When a Si atom (bonded to H and 3 C) of intact adsorbed SiHMe3 on bare β-Si3N4(0001) (coverage 0.67 per nm²) is calculated with HSE06 ΔSCF on r2SCAN+rVV10 geometries (remark: its lab check passed, but had no case like this; the surface is metastable, as it has a lower form; at best metastable, as a reacted form is lower), the core-level Si 2p3/2 binding energy (from the vacuum level of the adsorbate-free surface, calibrated to one measured line) is 106.95 eV and the core-level Si 2p3/2 binding-energy shift (relative to the substrate's own line) is 0.14 eV.
We ran RPBE on rescaled r2SCAN geometries on a free-standing wire, 0.93 nm across and running along [001], of palladium monosilicide (space group Pnma) (periodic Pd₁₄Si₁₄ cell of 28 atoms, current parallel to the wire, at 300 K) (remark: not checked against measurements; partly reconstructed from the ideal cut) and found that its ballistic conductance is 1.99 G₀, its ballistic conductance per cross-sectional area is 0.224 ×10¹⁵ S/m², its ratio to the bulk's ballistic conductance per area is 0.506 and its ratio to the bulk's conductivity (at the same constant relaxation time) is 0.223.
We ran DFT (r2SCAN) on an In atom (bonded to 4 O; to 5 O without the defect; 2.30 Å from the defect) at an O vacancy (charge 0; the missing O was bonded to 4 In; nearest metals In at 1.9 Å, In at 2.1 Å, In at 2.3 Å, In at 2.8 Å and In at 3.9 Å) in amorphous In2O3 (remark: not checked against measurements; a learned potential made the glass; the structure isn't a minimum in HSE06; it may ionize in a larger cell; with the core hole its sign may differ) and found that its initial-state In 1s binding-energy shift (relative to its element's mean in the defect-free film) is 0.30 eV and its initial-state In 1s binding-energy shift (relative to the same atom without the defect) is 0.42 eV.
When interstitial C near the interface of SiO2 on Si(001) (model 2) (1.3 Å into the Si from interface 1, bonded to 3 Si at charge +1, bonded to 3 Si at charge -2) is calculated with hybrid DFT (HSE06) (remark: one site in one model; one charge is only metastable; includes a wider rearrangement of the stack; the defect moves or rebonds away from this site; this method missed its lab check; includes rebonding), the vertical level above valence band of Si (charge +1 to 0) is 0.18 eV, the relaxation energy after the vertical transition (charge +1 to 0) is 0.19 eV, the vertical level above valence band of Si (charge 0 to +1) is -0.30 eV, the relaxation energy after the vertical transition (charge 0 to +1) is 0.29 eV and the mass-weighted displacement ΔQ between the charge states (+1/0) is 13.2 amu^½ Å.